Compound	Symmetry	Theory	Remark	Result
FeCe2BaS5	I4/mcm, no. 140	hybrid DFT (HSE06)	-	calculated electronic band gap 1.99 eV
UCeTl2S4	P2/m, no. 10	r2SCAN+rVV10	-	per-atom electron population of the occupied U(6d) states 2.0; per-atom electron population of the occupied U(5f) states 3.1; centroid of the occupied U 5f PDOS (E_VBM = 0) -0.32 eV; per-atom electron population of the occupied S(3p) states 4.6; centroid of the occupied S 3p PDOS (E_VBM = 0) -3.58 eV
Ra2MgB2O6	R-3m, no. 166	DFT (r2SCAN)	-	me* 0.38 mₑ
W2Fe5AlB2	P4/mbm	DFT (r2SCAN)	-	electric field gradient Vzz at B -0.25 ×10²¹ V/m²; asymmetry parameter of the electric field gradient at B 0.30; B quadrupolar coupling magnitude 0.242 MHz; highest pure quadrupole resonance frequency of boron 0.123 MHz
WPO5	P2_12_12_1, no. 19	r2SCAN+U	-	modulus of rigidity (G) 46.1 GPa; E-modulus 112 GPa; Poisson's ratio 0.22; theoretical density 4.61 g cm⁻³; hydrostatic bulk modulus 55.5 GPa; AU 1.2
C13H19N3S2	P-1, no. 2	r2SCAN+rVV10 shifted to the HSE06 gap	-	long-wavelength limit of the optical refractive index n∞ 1.96; electronic contribution to the dielectric constant 3.84; real refractive index (589 nm) 2.23; optical anisotropy Δn in the long-wavelength limit 0.812; optical anisotropy Δn (589 nm) 1.375; threshold energy for direct absorption of 1 per micrometer 2.72 eV
Zn3NiMg2	R-3m, no. 166	DFT (r2SCAN)	-	E_form -0.25 eV/atom
IrFeHf	Imma, no. 74	DFT (r2SCAN)	-	Hf-5d N(EF) per eV per Hf atom 0.57; Fe-3d N(EF) per eV per Fe atom 0.60; Ir-5d N(EF) per eV per Ir atom 0.30
MoRuSi	Pnma	DFT (r2SCAN)	-	electric field gradient Vzz at Mo 4.60 ×10²¹ V/m²; asymmetry parameter of the electric field gradient at Mo 0.96; Mo quadrupolar coupling magnitude 2.45 MHz; highest pure quadrupole resonance frequency of molybdenum 0.651 MHz; electric field gradient Vzz at Ru 1.61 ×10²¹ V/m²; asymmetry parameter of the electric field gradient at Ru 0.65
Rb2Y2BiO6	C2/m	DFT (r2SCAN)	-	net magnetic moment μ 0.09 μB/atom
AlZn2BaGe	I4mm, no. 107	DFT (r2SCAN)	-	modulus of rigidity (G) 38.2 GPa; E-modulus 93.4 GPa; Poisson's ratio 0.22; theoretical density 5.55 g cm⁻³; hydrostatic bulk modulus 56.0 GPa; AU 0.41
Ga4Ir3Ca	P4/mmm, no. 123	DFT (r2SCAN)	-	electric field gradient Vzz at Ca 3.83 ×10²¹ V/m²; asymmetry parameter of the electric field gradient at Ca 0.00; Ca quadrupolar coupling magnitude 3.78 MHz; highest pure quadrupole resonance frequency of calcium 0.811 MHz; electric field gradient Vzz at Ga 1.20 ×10²¹ V/m²; asymmetry parameter of the electric field gradient at Ga 0.19
Sn5In2Ir5	I4mm, no. 107	DFT (r2SCAN)	metallic, and in good metals electrons carry most of the heat	bulk modulus divided by modulus of rigidity 2.41; longitudinal speed of sound 4.40 km/s; transverse sound velocity 2.27 km/s; average sound velocity 2.55 km/s; Debye temperature θD 280 K; κL,min 0.68 W m-1 K-1
Mg2AgAu4Al	R-3m	DFT (r2SCAN)	-	Bader volume averaged over Mg sites 5.5 Å3; Bader volume averaged over Ag sites 17.5 Å3; Bader volume averaged over Au sites 25.1 Å3; Bader volume averaged over Al sites 7.2 Å3
Na7O2BrCl2	I4/mmm, no. 139	r2SCAN with spin–orbit coupling	-	valence-band spin splitting 0.00 meV; valence-band spin-splitting coefficient α 0.00 eV Å; spin splitting ΔCB 0.00 meV; CB spin-splitting coefficient α 0.00 eV Å
BiSe2	C2/m, no. 12	r2SCAN+rVV10	-	mh* at 9° from [10−1] 0.41 mₑ; effective mass of holes in the b direction 0.61 mₑ; mh at 27° to the (001) plane normal 2.3 mₑ
Fr2CuF6	I4/mmm	DFT (r2SCAN)	-	magnetization 0.061 T
Pt8Nb	I4/mmm, no. 139	DFT (r2SCAN)	-	ε1 at 633 nm -5.9; imaginary dielectric function ε2(633 nm) 31
AuPt	Cmmm, no. 65	DFT (r2SCAN)	-	plasma frequency 7.51 eV; root-mean-square Fermi velocity 8.19 ×10⁵ m/s; bulk resistivity × electron mean free path 7.65 ×10⁻¹⁶ Ω m²; ħω_p,min 6.94 eV; largest principal value of ωp 8.05 eV; ρλ along the most favorable axis 6.54 ×10⁻¹⁶ Ω m²
SnPt6Sc5	Immm, no. 71	DFT (r2SCAN)	-	Bader volume averaged over Sc sites 9.9 Å3; Bader volume averaged over Pt sites 24.1 Å3; Bader volume averaged over Sn sites 18.9 Å3
Ga2ZnCoLa	P4/mmm, no. 123	DFT (r2SCAN)	-	unscreened free-carrier plasma energy ħω_p 1.53 eV; minimum unscreened plasma energy over polarizations 1.16 eV; first (lowest) plasmon energy 13.42 eV; total solar absorptance of an opaque surface 48 %; visible light transmittance of a 10 nm film 24 %; energy width ΔE of the hyperbolic window 0.00 eV
Mg3Cs4F10	Cmce, no. 64	DFT (r2SCAN)	-	Bader volume averaged over Cs sites 33.6 Å3; Bader volume averaged over Mg sites 4.5 Å3; Bader volume averaged over F sites 15.5 Å3
Pt8CoMn2	C2/m, no. 12	DFT (r2SCAN)	-	Bader volume averaged over Mn sites 9.8 Å3; Bader volume averaged over Co sites 10.1 Å3; Bader volume averaged over Pt sites 16.7 Å3
ScBiO3	R3m, no. 160	DFT (r2SCAN)	-	hydrostatic pressure coefficient of the energy gap -19.7 meV/GPa; calculated slope of Eg versus the natural logarithm of volume 1.73 eV; calculated slope of the minimum direct gap vs. ln(V/V0) 2.05 eV; hydrostatic bulk modulus 88.0 GPa
RhFe3Sc2	P6_3/mmc, no. 194	DFT (r2SCAN)	-	Bader volume averaged over Sc sites 11.2 Å3; Bader volume averaged over Fe sites 15.7 Å3; Bader volume averaged over Rh sites 21.9 Å3
RhTaGe	P-6m2, no. 187	DFT (r2SCAN)	-	Bader volume averaged over Ta sites 13.8 Å3; Bader volume averaged over Rh sites 16.8 Å3; Bader volume averaged over Ge sites 14.9 Å3
Cr2NiRh9	P4/mmm	DFT (r2SCAN)	-	plasma frequency 6.43 eV; root-mean-square Fermi velocity 4.85 ×10⁵ m/s; bulk resistivity × electron mean free path 6.16 ×10⁻¹⁶ Ω m²; ħω_p,min 5.72 eV; largest principal value of ωp 6.76 eV; ρλ along the most favorable axis 5.66 ×10⁻¹⁶ Ω m²
SnCo4Se8	F-43m, no. 216	DFT (r2SCAN)	-	calculated lowest direct bandgap 0.59 eV; calculated SOC-corrected band gap 0.41 eV
KC4N3	P-1, no. 2	DFT (r2SCAN)	-	distance to the convex hull 278 meV atom⁻¹; cohesive energy 5.62 eV/atom; theoretical density 1.50 g cm⁻³
V2CaO2F8	C2/m, no. 12	r2SCAN+rVV10 shifted to the HSE06 gap	-	n(589 nm) for E ⊥ bc 1.61; b-axis refractive index at 589 nm 1.63; refractive index along the c axis at 589 nm 1.83
In6IrSr	Pmma, no. 51	DFT (r2SCAN)	-	elastic stiffness C11 91.7 GPa; elastic stiffness C12 45.4 GPa; elastic stiffness C13 43.0 GPa; elastic stiffness C22 95.8 GPa; elastic stiffness C23 40.0 GPa; elastic stiffness C33 110 GPa
KMnP2Se7	P1	r2SCAN+rVV10	-	Mn quadrupolar coupling magnitude 9.09 MHz; highest pure quadrupole resonance frequency of manganese 2.71 MHz